Computed values

formula, space group, case, method, remark, result, experiment
SrCaCo2Si2, Pmma, -, DFT-r2SCAN, -, surface energy weighted by Wulff facet area fractions 0.70 J/m^2; area fraction of the dominant facet family in the Wulff shape 57 %; flatness of the minimum-surface-energy crystal shape 3.22; elongation ratio of the Wulff shape 1.01; sphericity of the equilibrium crystal shape 0.75; energy of formation of a 5 nm nanocrystal -0.295 eV/atom, -
tetragonal Nb6NaGe6Sb6, "P4/nmm, tetragonal", -, r²SCAN+rVV10, -, surface energy weighted by Wulff facet area fractions 0.54 J/m^2; area fraction of the dominant facet family in the Wulff shape 76 %; flatness of the minimum-surface-energy crystal shape 6.17; elongation ratio of the Wulff shape 1; sphericity of the equilibrium crystal shape 0.57; energy of formation of a 5 nm nanocrystal -0.242 eV/atom, -
orthorhombic BeK2SiS4, "Fddd, orthorhombic", -, DFT-r2SCAN, -, surface energy weighted by Wulff facet area fractions 0.21 J/m^2; area fraction of the dominant facet family in the Wulff shape 45 %; flatness of the minimum-surface-energy crystal shape 1.08; elongation ratio of the Wulff shape 3.68; sphericity of the equilibrium crystal shape 0.75; energy of formation of a 5 nm nanocrystal -1.229 eV/atom, -
SiO2, P-1, -, r²SCAN+rVV10, with most of the surface rearranged, surface energy weighted by Wulff facet area fractions 0.57 J/m^2; area fraction of the dominant facet family in the Wulff shape 77 %; elongation ratio of the Wulff shape 1.11, "SiO2 (amorphous): mean surface energy 0.259 J/m² (296 K, surface in air, HF solution calorimetry)"
trigonal Mo6Mg3Rb2O16, "P-3m1, trigonal", -, DFT-r2SCAN, -, surface energy weighted by Wulff facet area fractions 0.64 J/m^2; area fraction of the dominant facet family in the Wulff shape 64 %; flatness of the minimum-surface-energy crystal shape 3.63; elongation ratio of the Wulff shape 1; energy of formation of a 5 nm nanocrystal -2.212 eV/atom, -
CsTi6Ru8Os8Al8As2, P4/mmm, -, DFT-r2SCAN, -, surface energy weighted by Wulff facet area fractions 0.71 J/m^2; area fraction of the dominant facet family in the Wulff shape 79 %; flatness of the minimum-surface-energy crystal shape 7.02; elongation ratio of the Wulff shape 1; sphericity of the equilibrium crystal shape 0.53; energy of formation of a 5 nm nanocrystal -0.491 eV/atom, -
SnB6, P3m1, -, DFT-r2SCAN, -, surface energy weighted by Wulff facet area fractions 0.74 J/m^2; area fraction of the dominant facet family in the Wulff shape 65 %; flatness of the minimum-surface-energy crystal shape 3.44; elongation ratio of the Wulff shape 1; sphericity of the equilibrium crystal shape 0.70; energy of formation of a 5 nm nanocrystal 0.169 eV/atom, -
trigonal Dy2NH2, "P-3m1, trigonal", face: (0 0 1), r²SCAN+rVV10, -, surface energy weighted by Wulff facet area fractions 1.13 J/m^2; area fraction of the dominant facet family in the Wulff shape 71 %; flatness of the minimum-surface-energy crystal shape 1.4; elongation ratio of the Wulff shape 1; sphericity of the equilibrium crystal shape 0.83; energy of formation of a 5 nm nanocrystal -1.194 eV/atom, -
monoclinic Ca2PtO2H2S2, "C2/m, monoclinic", -, DFT-r2SCAN, -, surface energy weighted by Wulff facet area fractions 0.48 J/m^2; area fraction of the dominant facet family in the Wulff shape 30 %; flatness of the minimum-surface-energy crystal shape 1.17; elongation ratio of the Wulff shape 1.98; sphericity of the equilibrium crystal shape 0.84; energy of formation of a 5 nm nanocrystal -1.667 eV/atom, -
hexagonal Rh6Cu3KO12, "P-62m, hexagonal", -, DFT-r2SCAN, -, surface energy weighted by Wulff facet area fractions 0.65 J/m^2; area fraction of the dominant facet family in the Wulff shape 61 %; flatness of the minimum-surface-energy crystal shape 3.18; elongation ratio of the Wulff shape 1; sphericity of the equilibrium crystal shape 0.73; energy of formation of a 5 nm nanocrystal -0.841 eV/atom, -
ZnSe, Pnnm, -, r²SCAN+rVV10, -, surface energy weighted by Wulff facet area fractions 0.55 J/m^2; flatness of the minimum-surface-energy crystal shape 1.19; elongation ratio of the Wulff shape 1.46; energy of formation of a 5 nm nanocrystal -0.708 eV/atom, "ZnSe (F-43m): surface energy 0.6 J/m² ((110) face, fracture energy, fracture experiments)"
CsBaVO4, Pnma, -, DFT-r2SCAN, -, surface energy weighted by Wulff facet area fractions 0.43 J/m^2; area fraction of the dominant facet family in the Wulff shape 45 %; flatness of the minimum-surface-energy crystal shape 1.15; elongation ratio of the Wulff shape 1.04; sphericity of the equilibrium crystal shape 0.93; energy of formation of a 5 nm nanocrystal -2.796 eV/atom, -
RuO2, Pbcn, -, DFT-r2SCAN, -, surface energy weighted by Wulff facet area fractions 1.46 J/m^2; area fraction of the dominant facet family in the Wulff shape 41 %; flatness of the minimum-surface-energy crystal shape 1.07; elongation ratio of the Wulff shape 1.01; sphericity of the equilibrium crystal shape 0.93; energy of formation of a 5 nm nanocrystal -1.023 eV/atom, -
orthorhombic Pd8Fe, "Immm, orthorhombic", -, DFT-r2SCAN, -, surface energy weighted by Wulff facet area fractions 1.55 J/m^2; flatness of the minimum-surface-energy crystal shape 1.01; elongation ratio of the Wulff shape 1.11; sphericity of the equilibrium crystal shape 0.92; energy of formation of a 5 nm nanocrystal 0.099 eV/atom, -
monoclinic Hg9Rh12Ru3Pr4B8, "C2/m, monoclinic", -, DFT-r2SCAN, -, surface energy weighted by Wulff facet area fractions 0.86 J/m^2; area fraction of the dominant facet family in the Wulff shape 56 %; flatness of the minimum-surface-energy crystal shape 2.57; elongation ratio of the Wulff shape 1.02; sphericity of the equilibrium crystal shape 0.77; energy of formation of a 5 nm nanocrystal -0.346 eV/atom, -
Hf5Ti2Sn2N6, P-6m2, -, DFT-r2SCAN, -, surface energy weighted by Wulff facet area fractions 0.76 J/m^2; area fraction of the dominant facet family in the Wulff shape 68 %; flatness of the minimum-surface-energy crystal shape 3.96; elongation ratio of the Wulff shape 1; sphericity of the equilibrium crystal shape 0.65; energy of formation of a 5 nm nanocrystal -1.422 eV/atom, -